DFT results

## Al₃Mn₂Ru [No. 123]
PBEsol+SOC results
magnetic moment: 0.70 Bohr magnetons per atom

## Ti2CoPt2CuAl2 [P-4m2], +4.5% shear strain between [001] and [100]
DFT (LDA) results
remark: not the ground state
magnetic moment: 0.16 Bohr magnetons per atom

## GdNiO2 [P4/mmm], at 8 GPa
DFT-HSE06 results
magnetic moment: 1.99 Bohr magnetons per atom

## NiScO₃ [No. 62], opposite spins on successive (001) layers
DFT-r2SCAN results
magnetic moment: 0.00 Bohr magnetons per atom

## USb2 [Pnma]
AM05 results
magnetic moment: 0.70 Bohr magnetons per atom

## Rh₂CrS₄ [No. 227]
DFT (LDA) results
magnetic moment: 0.00 Bohr magnetons per atom

## LaNiO2 [P4/mmm], +2.4% uniaxial strain along [001], other dimensions held
optPBE-vdW results
magnetic moment: 0.04 Bohr magnetons per atom

## Ag₃Fe₂Ge [No. 194]
rev-vdW-DF2 results
magnetic moment: 0.96 Bohr magnetons per atom

## Pu₃Si₂ [No. 127]
DFT (LDA) results
magnetic moment: 3.15 Bohr magnetons per atom

## V3GaC [Pm-3m]
LDA (VWN) results
magnetic moment: 0.00 Bohr magnetons per atom

## zinc-blende manganese telluride, -0.75% (111) biaxial strain
MS-PBEl results
magnetic moment: 2.50 Bohr magnetons per atom

## AlMn₃ [No. 194]
DFT (LDA) results
remark: not the ground state
magnetic moment: 0.21 Bohr magnetons per atom

## CoW₂Ta [No. 225]
DFT-r2SCAN results
remark: not the ground state
magnetic moment: 0.46 Bohr magnetons per atom

## Cu₂CoBa [No. 166]
r²SCAN+rVV10 results
magnetic moment: 0.53 Bohr magnetons per atom

## NiUP₂ [No. 129], biaxially strained by +1.5% in the (001) plane, cell otherwise fixed
DFT (LDA) results
magnetic moment: 0.26 Bohr magnetons per atom

## RuFeP2 [P21/m], +1% biaxial strain in the (001) plane
PBEsol+SOC results
magnetic moment: 0.06 Bohr magnetons per atom